Crystal; System; Method; Remark; Result
H-Si(100) surface (2×1, 1 H on each dimer atom); "etch step H2O2(g) → H2O (near the surface, with no covalent bond to it) + O (on the site's neighbour Si and a further Si), with the surface's Si-Si parted (the first reaction of H2O2 near the C-Si back bond of (*Si)2(*SiH)CH; C in place of the reacting Si atom), 1.18 nm² cell"; rev-vdW-DF2//r²SCAN+rVV10; "r2SCAN+rVV10 missed its lab check on barriers; another bond may react more easily"; "reaction barrier measured from the adsorbed initial state 0.41 eV; TS energy relative to isolated reactants 0.04 eV; energy barrier for the reverse reaction 5.29 eV; overall barrier height (largest energy of any state relative to any preceding state) 0.41 eV"
bare rutile TiO2(110); reaction MeOH → OMe* + H* (dissociative adsorption), 1.15 nm² cell; r²SCAN+rVV10; "this method missed its lab check on barriers; sensitive to the slab's thickness"; "activation energy with respect to the adsorbed reactant 0.18 eV; E_TS relative to separated reactants -1.20 eV; activation energy for the back reaction 0.35 eV"
amorphous SiO2 with 2.1 OSiMe3 and 2.1 OH per nm²; etch step (*O)3Si(OH) + HCl(g) → (*O)3SiCl + H2O(g) (HCl replacing OH), at the Si that starts bonded to O at 1.60, O at 1.61, O at 1.62 and O at 1.65 Å, whose 1.62 Å bond breaks, 1.45 nm² cell; RPBE//r²SCAN+rVV10; "r2SCAN+rVV10 missed its lab check on barriers; one patch of a glass that a learned potential made; one site of one small amorphous model"; "reaction barrier measured from the adsorbed initial state 1.53 eV; TS energy relative to isolated reactants 1.73 eV; reverse barrier height measured from the adsorbed product state 0.27 eV; effective activation energy E_a,eff (largest rise from any state to any subsequent state, desorption included) 1.73 eV"
otherwise H-covered 4H-SiC(000-1) with bilayer steps; "reaction SiF4(g) → SiF3* + F* (dissociative adsorption; SiF3 goes to the Si atom and F to the C atom) at an atom of a step's edge and the lower terrace's nearest (bare Si and bare C), 2.62 nm² cell"; rev-vdW-DF2//r²SCAN+rVV10; "r2SCAN+rVV10 missed its lab check on barriers; a barrierless path may exist; a lower path may exist"; "activation energy with respect to the adsorbed reactant 0.77 eV; E_TS relative to separated reactants 0.50 eV; activation energy for the back reaction 1.25 eV; energetic span δE, max(E_j − E_i) with state j after state i 0.77 eV"
hydroxylated α-Al₂O₃(0001) surface bearing 15.3 bridging OH per nm²; "reaction O-H* + O-Si(OH)3* → (O)2Si(OH)2* + H2O (condensation; following O-H* + SiCl4 → O-SiCl3* + HCl and then O-SiCl3* + H2O → O-SiCl2(OH)* + HCl and then O-SiCl2(OH)* + H2O → O-SiCl(OH)2* + HCl and then O-SiCl(OH)2* + H2O → O-Si(OH)3* + HCl; the grafted Si is bonded to one O of the surface), 1.37 nm² cell"; HSE06-D3(BJ)//r²SCAN+rVV10; not checked against measurements; "barrier height ΔE‡ 1.38 eV; E_a,rev (from adsorbed products) 0.75 eV; overall ΔE‡ including the desorption step (greatest rise from any state to any that follows it) 1.38 eV"
(100)-oriented Si₀.₅Ge₀.₅ with a 2×1 surface whose dimer atoms each carry one Cl; "etch step (*Ge)2SiCl2 + H(g) → (*Ge)SiHCl2 + *Ge• (H• breaking the Si-Ge back bond, from the Si side; once the site has reacted with 1 Cl2), at a site with one Si that starts bonded to Cl at 2.03, Cl at 2.09, Ge at 2.37 and Ge at 2.43 Å, whose 2.43 Å bond breaks, 1.22 nm² cell"; HSE06-D3(BJ)//r²SCAN+rVV10; "this method missed its lab check on barriers; a lower path may exist; for an etchant aimed at that atom, though a free one may go elsewhere; includes the strain of a crowded layer; one random arrangement of the alloy; semilocal DFT tends to lower or remove radicals' barriers; the saddle may be that of another motion"; "reaction barrier measured from the adsorbed initial state 0.09 eV; TS energy relative to isolated reactants 0.05 eV; energy barrier for the reverse reaction 1.67 eV; overall barrier height (largest energy of any state relative to any preceding state) 0.09 eV"
β-Si₃N₄(0001) with NH₂ at 6.0 × 10¹⁴ cm⁻² and NH at 6.0 × 10¹⁴ cm⁻²; reaction N-H* + GeMe4 → N-GeMe3* + CH4 (first ligand exchange), 1.50 nm² cell; HSE06-D3(BJ)//r²SCAN+rVV10 with a CCSD(T) cluster correction; r2SCAN+rVV10 missed its lab check on barriers; "ΔE‡ relative to the adsorbed reactants 2.63 eV; TS energy relative to isolated reactants 2.15 eV; E_a,rev (from adsorbed products) 3.03 eV; overall ΔE‡ including the desorption step (greatest rise from any state to any that follows it) 2.63 eV"
hydroxylated wurtzite ZnO(0001), with 5.6 bridging OH per nm²; "reaction O-SnMe(NMe2)2* + H2O → O-SnMe(NMe2)(OH)* + HNMe2 (co-reactant's ligand exchange; following O-H* + SnMe(NMe2)3 → O-SnMe(NMe2)2* + HNMe2; the grafted Sn is bonded to one O and one OH of the surface), 1.08 nm² cell"; rev-vdW-DF2//r²SCAN+rVV10; "r2SCAN+rVV10 missed its lab check on barriers; a barrierless path may exist; a higher saddle may lie on the way; the polar slab has an unscreened field; the reference surface relaxed to a lower form; the surface rearranged as it relaxed"; "reaction barrier starting from an intermediate, E_act 1.32 eV; E_TS relative to separated reactants -0.46 eV; E_b,rev from an intermediate state 0.84 eV"
Ge(111) surface with each topmost Ge atom bonded to one H atom; etch step (*Ge)SiH3 + H2O(g) → *GeH + SiH3(OH)(g) (H2O breaking the last Si-Ge back bond), 1.25 nm² cell; HSE06-D3(BJ)//r²SCAN+rVV10; r2SCAN+rVV10 missed its lab check on barriers; "reaction barrier measured from the adsorbed initial state 1.26 eV; TS energy relative to isolated reactants 1.15 eV; reverse barrier height measured from the adsorbed product state 1.58 eV; effective activation energy E_a,eff (largest rise from any state to any subsequent state, desorption included) 1.26 eV"
amorphous HfO2 with 6.7 OH per nm²; reaction O-H* + TaCl5 → O-TaCl4* + HCl (first ligand exchange), 1.19 nm² cell; r²SCAN+rVV10; "this method missed its lab check on barriers; a higher saddle may lie on the way; one patch of a glass that a learned potential made; the saddle covers only a later part of the step; the saddle may be that of another motion"; "reaction barrier starting from an intermediate, E_act 0.58 eV; E_TS relative to separated reactants -1.85 eV; E_a,overall incl. desorption (largest energy increase from any state to a later one) 0.61 eV"
fluorine-terminated rutile GeO₂(110), terminal F 5.6 nm⁻², bridging F 5.6 nm⁻²; etch step *GeF + HF(g) → *GeF-F + H (on 1 O) (HF splitting its H-F bond), 1.07 nm² cell; rev-vdW-DF2//r²SCAN+rVV10; "not checked against measurements; other bonds change too; sensitive to the slab's thickness"; "reaction barrier measured from the adsorbed initial state 1.97 eV; TS energy relative to isolated reactants 1.71 eV; energy barrier for the reverse reaction 0.57 eV"
organosilicate glass (SiCOH) with one methyl group to three Si (modelled as Si30C10O55H30); reaction Si-CH3 + H2S → Si-SH + CH4 of one molecule with one Si-CH3 bond, at the bond with the lowest transition state found; r²SCAN on r²SCAN+rVV10 geometries; "barely checked against measurements; the glass is a bond-switching model; probably about 0.2 eV too low, to judge by coupled cluster on molecules"; E_a (from the molecule's lowest state next to the bond) 2.45 eV
(100) LiF surface; ligand transfer F* + Zn(acac)2 → acac* + ZnF(acac), which hands acac to a top Li atom (originally bonded to 5 F), 1.18 nm² cell; RPBE//r²SCAN+rVV10; "r2SCAN+rVV10 missed its lab check on barriers; a higher saddle may lie on the way; crowded by its periodic images; no saddle was found; the ligand ends on another atom"; "reaction barrier with respect to the adsorbed reactant 0.74 eV; E_a,overall (largest rise from any state to a later one, incl. desorption) 1.62 eV"
AlN (0001) surface, H-covered; "reaction N2H4(g) + H* → N2H3* + H2(g) (exchange with a surface group; the molecule's H atom bonds to the surface group's H atom, and the rest of the molecule stays on the surface) at a surface Al atom, H on three top atoms in four, 1.00 nm² cell"; rev-vdW-DF2//r²SCAN+rVV10; not checked against measurements; "ΔE‡ relative to the adsorbed reactants 0.51 eV; TS energy relative to isolated reactants -2.78 eV"
a-Si₂N₂O slab carrying 1.7 NH₂, 3.4 OH and 3.4 NH per nm² of surface; etch step (*NH)2(*O)SiF + HF(g) + H2O(g) → (*NH)2SiF2 + *OH + H2O(g) (HF breaking the Si-O back bond, with H2O as the proton's relay), at the Si that starts bonded to F at 1.59, O at 1.64, N at 1.69 and N at 1.71 Å, whose 1.64 Å bond breaks, 1.18 nm² cell; RPBE//r²SCAN+rVV10; "r2SCAN+rVV10 missed its lab check on barriers; a lower path may exist; a proton is already shared or passed in the adsorbed state; its edge-sharing tetrahedra may be unusually reactive; one patch of a glass that a learned potential made; one site of one small amorphous model; the surface is metastable, as it has a lower form"; reaction barrier measured from the adsorbed initial state 2.57 eV
bare InP (110) surface; "reaction SiH4(g) → SiH3* + H* (dissociative adsorption; SiH3 goes to the P atom and H to the In atom) at two top atoms that face each other across a trough (bare In and bare P), 1.47 nm² cell"; r²SCAN+rVV10; this method missed its lab check on barriers; "ΔE‡ relative to the adsorbed reactants 0.40 eV; TS energy relative to isolated reactants 0.04 eV; backward energy barrier 0.39 eV; overall barrier height, max(E_j − E_i) over all states i and later states j 0.40 eV"